formula	symmetry	system	method	remark	E_f [eV]
CdBa2TeO6	R-3, no. 148	neutral Cd_Ba center, 30 atoms per supercell, pure elements as reference	GAM	doubtful: it includes the strain energy of another functional's geometry	3.95